{"formula": "ErMoO4Br", "sg": "P-1", "xc": "HSE06", "remark": "4f levels left out", "computed smallest direct gap [eV]": 3.27}
{"formula": "rhombohedral Mg₃MoO₆", "sg": "R3", "xc": "r2SCAN+rVV10", "enthalpy of formation [eV atom⁻¹]": -2.69}
{"formula": "orthorhombic Y₂Ta₃Si₄", "sg": "Pnma", "xc": "r²SCAN", "bulk elastic modulus [GPa]": 153}
{"formula": "monoclinic CdZn₂O₃", "sg": "Cc", "xc": "r²SCAN", "total magnetic moment per atom [μB/atom]": 0.00}
{"formula": "monoclinic Ca₃Y₄S₈", "sg": "C2/m", "xc": "r²SCAN", "D_calc [g/cm3]": 3.49, "energy above the lowest-energy combination of other phases [meV per atom]": 21, "energy of cohesion [eV atom⁻¹]": 5.48, "density of states at the Fermi level [per eV per atom]": 0.23}
{"formula": "Nb4CoGe", "sg": "P4/mcc", "xc": "r²SCAN", "shear modulus [GPa]": 106, "modulus of elasticity in tension [GPa]": 269}
{"formula": "trigonal Zn₃₅MnO₃₆", "sg": "P3m1", "xc": "r²SCAN", "m*e along the lightest axis [m₀]": 0.20, "largest principal value of the conduction-band effective mass tensor [m₀]": 0.20, "vertical energy gap from the conduction band edge to the next band up [eV]": 2.67, "minimum CB to CB+1 separation ΔE_min around the CBM [eV]": 2.25, "energy separation between the CBM and the opposite-spin conduction band edge [eV]": 0.04, "mh* along the lightest direction [m₀]": 6.57}
{"formula": "wurtzite boron monophosphide", "sg": "P6₃mc", "xc": "a search for surface states (r2SCAN)", "computed in-gap extent of unoccupied surface states below the bulk CBM [eV]": 0.72, "computed energy by which filled surface states extend into the bandgap [eV]": 0.00, "computed energy range of the band gap covered by surface states [eV]": 0.72}
{"formula": "cubic BaPdSi(110)", "sg": "P2₁3", "xc": "r²SCAN", "vacuum work function [eV]": 2.16}
{"formula": "cubic Hf₃ZrN₃", "sg": "I4̄3m", "case": "neutral nitrogen vacancy, N-rich limit", "xc": "r²SCAN", "formation enthalpy [eV]": 3.67}
{"formula": "monoclinic Cu₁₆Mg₇VO₃₂", "sg": "Cm", "xc": "r2SCAN+U", "bulk elastic modulus [GPa]": 87}
{"formula": "orthorhombic Ca₂Pt₄Al₃(021)", "sg": "Cmce", "xc": "r²SCAN", "surface energy per unit area [J/m²]": 1.35}
{"formula": "orthorhombic Y₂Ti₃O₈Cl₂(010)", "sg": "Pbcn", "xc": "r²SCAN", "surface energy per unit area [J/m²]": 0.68}
{"formula": "rhombohedral Rh₃InSnSe₂", "sg": "R3̄m", "xc": "r2SCAN+rVV10", "enthalpy of formation [eV atom⁻¹]": -0.50}
{"formula": "monoclinic Ag₂CdGeS₄", "sg": "Pc", "xc": "r2SCAN+rVV10", "volume [A^3/atom]": 22.7}
{"formula": "monoclinic Cu₂CdGeTeS₃(001)", "sg": "Cm", "xc": "r²SCAN", "surface energy per unit area [J/m²]": 0.32}